Computed values

With r2SCAN, we obtain for tetragonal Mn2TiSi (P4/mmm, #123) a bulk elastic modulus of 129 GPa. With r²SCAN+rVV10, we obtain for monoclinic TiMn3RuP4 (C2/m, #12) a magnetization M of 0.02 μB per atom. With r²SCAN+U, we obtain for orthorhombic MnCrBO4 (Pnma, #62) an elastic shear modulus of 86 GPa and a Young's modulus E of 220 GPa. With r2SCAN, we obtain for cubic Ti8Fe16AlSi7 (110) (Fm-3m, #225) (ISPIN = 1) a surface energy σ of 2.98 J/m². Calculations on orthorhombic RbBeSb (Pnma, #62) with r²SCAN+rVV10 yield a ΔEf of -0.35 eV atom⁻¹. With SCAN, we obtain for orthorhombic BiNbO4 (Cmc2_1, #36) a ΔEf of -2.08 eV atom⁻¹. With r2SCAN, we obtain for hexagonal Mg3SbN (P6_3/mmc, #194) an average volume per atom of 17.1 Å3/atom. Calculations on KTiCd5 (P4/nmm) with r2SCAN yield an average volume per atom of 24.7 Å3/atom. With PBEsol, we obtain for rhombohedral ScHf2Ni9 (R-3m, #166) a magnetization M of 0.00 μB per atom. Calculations on C15 Laves phase CeIr2 (compare: elements) with RPBE yield a GGA-RPBE atomic volume of 18.77 Å3/atom, a RPBE enthalpy of formation ΔHf at 0 K of -0.777 eV atom⁻¹ and a highest RPBE on-site magnetic moment of 0.00 μB. With r2SCAN, we obtain for orthorhombic SrNbVO6 (Pna2_1, #33) a calculated Eg^dir of 2.82 eV. With r²SCAN+rVV10, we obtain for Cu2RuTe3 (Cm) a ΔEf of -0.19 eV atom⁻¹.